Calculated properties

Within MACE-MPA-0 (machine-learned potential), W$_{2}$CGe (P6$_{3}$/mmc, hexagonal) (remark: without LO-TO splitting) is found to have an ω$_{max}$(Γ) of 340 cm-1.
Within LDA, HfBr4 (P-43m) is found to have an average volume per atom of 32.9 Å³ per atom.